Computed values

## CsV2TeO8 in P-3, trigonal
r2SCAN meta-GGA results
average Bader volume per Cs atom: 36.2 Å^3
average Bader volume per V atom: 8.0 Å^3
average Bader volume per Te atom: 9.8 Å^3
average Bader volume per O atom: 17.4 Å^3

## Sc7Bi in Fm-3m
r2SCAN meta-GGA results
average Bader volume per Sc atom: 20.5 Å^3
average Bader volume per Bi atom: 42.4 Å^3

## GaGeCl in Cmcm
r²SCAN+rVV10 results
average Bader volume per Ga atom: 17.4 Å^3
average Bader volume per Ge atom: 24.3 Å^3
average Bader volume per Cl atom: 30.6 Å^3

## ScMg2Ge in P4/mmm, tetragonal
r2SCAN meta-GGA results
average Bader volume per Sc atom: 13.8 Å^3
average Bader volume per Mg atom: 10.1 Å^3
average Bader volume per Ge atom: 38.7 Å^3

## BaGdO3 in Imma
r2SCAN meta-GGA results
average Bader volume per Ba atom: 24.2 Å^3
average Bader volume per Gd atom: 13.6 Å^3
average Bader volume per O atom: 15.3 Å^3

## HfTi5Al3 in P6_3/mcm, hexagonal
r2SCAN meta-GGA results
average Bader volume per Hf atom: 17.8 Å^3
average Bader volume per Ti atom: 13.9 Å^3
average Bader volume per Al atom: 22.3 Å^3

## C8H16N4O2 in P2_1/c, monoclinic
r²SCAN+rVV10 results
average Bader volume per C atom: 6.8 Å^3
average Bader volume per H atom: 5.8 Å^3
average Bader volume per O atom: 13.5 Å^3
average Bader volume per N atom: 11.1 Å^3

## Mn3SnO6 in Pc
r²SCAN+U results
average Bader volume per Mn atom: 8.9 Å^3
average Bader volume per Sn atom: 9.8 Å^3
average Bader volume per O atom: 12.1 Å^3

## ZrO2 (zirconium oxide) in C2/m, monoclinic
r2SCAN meta-GGA results
average Bader volume per Zr atom: 10.7 Å^3
average Bader volume per O atom: 16.5 Å^3

## LiPb2SbTe4 in P2/m, monoclinic
r²SCAN+rVV10 results
average Bader volume per Li atom: 4.3 Å^3
average Bader volume per Pb atom: 27.3 Å^3
average Bader volume per Sb atom: 25.6 Å^3
average Bader volume per Te atom: 40.8 Å^3

## CsKCa2Bi2 in P4mm
r²SCAN+rVV10 results
average Bader volume per Cs atom: 44.9 Å^3
average Bader volume per K atom: 28.4 Å^3
average Bader volume per Ca atom: 17.3 Å^3
average Bader volume per Bi atom: 72.6 Å^3

## K3TlPd3O8 in C2/m, monoclinic
r2SCAN meta-GGA results
average Bader volume per K atom: 18.7 Å^3
average Bader volume per Tl atom: 17.2 Å^3
average Bader volume per Pd atom: 13.3 Å^3
average Bader volume per O atom: 13.3 Å^3